When Co(iPr-amd)2 adsorbed on Co(0001) (iPr-amd: N,N'-diisopropylacetamidinate) is calculated with rev-vdW-DF2, the shortest Co_ads–Co_surf distance is 2.25 angstrom, the shortest adsorbate-to-substrate N–Co bond distance is 2.02 angstrom, the maximum C–C bond distance in the adsorbate is 1.53 angstrom, the longest C-N bond length in the adsorbate is 1.52 angstrom and the longest Co-N bond length in the adsorbate is 2.31 angstrom.